Calculated properties

compound	symmetry	system	theory	remark	result
silver zinc phosphate	P2_1/c	Li atom occupying a Zn lattice site	r2SCAN with HSE06 band edges	further charges may be stable	unpaired electron count at charge 0 1; unpaired electron count at charge -1 0.00
V4O7	P-1	(001) surface, ending in O over V	r2SCAN meta-GGA	-	workfunction 5.5 eV
wurtzite gallium mononitride	P6_3mc	pair made of a Ga-site vacancy and a Si atom occupying a Ga lattice site	r2SCAN meta-GGA	-	ΔE relative to the closest pair (lowest found, q = -2, d = 4.5 Å) 0.57 eV
Y12Ni6Sn	Im-3	(110)-oriented surface, top layer a half-occupied layer of Sn, then YNi	r2SCAN meta-GGA	-	scalar surface stress ½ Tr f (positive if tensile) 0.4 N/m
Tl2TeO3	P21/c	F on O's site, site 4e at 0.11 0.7 0.34, in the growth that favours it most	r2SCAN+rVV10 with HSE06 band edges	-	defect formation energy E^f for a mid-gap Fermi level 0.27 eV
ZrMnRh2	P4/mmm	-	r2SCAN meta-GGA	-	atomic volume 16 A^3/atom
orthorhombic iron ditelluride	-	(100)-oriented surface, top layer a half-occupied layer of Fe, then Te	r2SCAN meta-GGA	-	scalar surface stress ½ Tr f (positive if tensile) 0.9 N/m
cubic scandium sesquioxide	Ia-3	pair made of an O-site vacancy and a N atom occupying an O lattice site	HSE06 hybrid DFT	N_O–v_O(+6) may not be converged; shallow levels aren't counted	highest charge state in which the defect is stable 6 e
Cu2HgSiTeS3	Cm	N on S's site, site 2a at 0.89 0 0.73, in the growth that favours it most	r2SCAN with HSE06 band edges	further charges may be stable	defect formation energy E^f for a mid-gap Fermi level 2.73 eV
GaAlF6	R-3	self-trapped electron	r2SCAN meta-GGA	-	polaron stabilization energy 0.82 eV; energy level below the conduction band minimum 3.32 eV; lattice distortion energy 2.50 eV; barrier height for site-to-site hopping 0.73 eV
SiS2-type beryllium diiodide	-	Be-site vacancy	r2SCAN+rVV10 with HSE06 band edges	-	unpaired electron count at charge +1 1; unpaired electron count at charge -1 1; unpaired electron count at charge -2 0.00
quaternary Heusler CrFeCoGa	F-43m	(100) surface, ending in CrGa over FeCo and, on the other side, ending in FeCo over CrGa	r2SCAN meta-GGA	-	mean specific surface energy 2.32 J m⁻²; half the trace of the mean surface stress tensor (tensile positive) 2.0 N/m
ordered Ba0.25Sr0.75F2	Pm-3m	vanadium atom occupying a Sr lattice site	HSE06 hybrid DFT	-	E(3+/2+) - E_VBM 0.73 eV; E_CBM - E(3+/2+) 7.89 eV; E(2+/+) - E_VBM 2.32 eV; E_CBM - E(2+/+) 6.30 eV; E(+/0) - E_VBM 5.34 eV; E_CBM - E(+/0) 3.28 eV
ordered Hf0.5Zr0.5O2	Pc	pair made of a Hf-site vacancy and a F atom occupying an O lattice site, an ordered alloy	HSE06 hybrid DFT	F_O–v_Hf(+1) can rearrange into a lower defect; the host may rearrange around F_O–v_Hf(+1); F_O–v_Hf can rearrange into a lower defect; another spin is within 0.1 eV	total magnetic moment in charge state +1 0 μB
Sr6CaZr(BO3)6	R-3	Ho on Ca's site	HSE06 hybrid DFT	further charges may be stable; 4f levels left out	E(+/0) - E_VBM 5.28 eV; E_CBM - E(+/0) 0.80 eV
SrSc2(SeO3)4	P-1	Sm atom occupying a Sr lattice site, in the growth that favours it most	r2SCAN with HSE06 band edges	-	defect formation energy at the valence band maximum (q = +1) -1.39 eV; defect formation energy at the valence band maximum (q = 0) 2.28 eV; defect formation energy at the valence band maximum (q = -1) 5.17 eV; defect formation energy at the valence band maximum (q = -2) 9.17 eV; defect formation energy at the valence band maximum (q = -3) 12.96 eV
MnTaS4	C2/m	-	r2SCAN+rVV10	-	calculated single-layer band gap 0.00 eV
ordered ZnSe0.5S0.5	P3m1	(10-10)-oriented surface, top layer ZnSe, then ZnS, from the bulk band edges	HSE06 hybrid DFT	-	valence band maximum below the vacuum level 6.5 eV
monoclinic HfO2	P21/c	Ca on Hf's site next to Si on Hf's site	HSE06 hybrid DFT	the host may rearrange around Ca_Hf–Si_Hf(+1); a lower state of Ca_Hf–Si_Hf(+1) may be missing	total magnetic moment in charge state +1 1 μB
Zr4CN	Imma	(101)-oriented surface, top layer a half-occupied layer of C, then 4 Zr	r2SCAN meta-GGA	-	workfunction 4.4 eV
Mg2HgS3	Fdd2	Mg self-interstitial, in the growth that favours it most	r2SCAN with HSE06 band edges	-	defect formation energy at the valence band maximum (q = +2) -1.40 eV; defect formation energy at the valence band maximum (q = 0) 3.13 eV
hafnium diarsenide	Pnma	(001)-oriented surface, top layer As, then As	r2SCAN meta-GGA	-	workfunction 5.5 eV
BaLa2MnS5	I4/mcm	(102)-oriented surface, top layer La, then S	r2SCAN meta-GGA	-	Mn magnetic moment (topmost sites, within atomic spheres) 3.99 μB
ZrxHf1−xO2 (x = 0.25)	P2_1/c	random-alloy phase	HSE06 hybrid DFT	-	calculated E_g 5.5 eV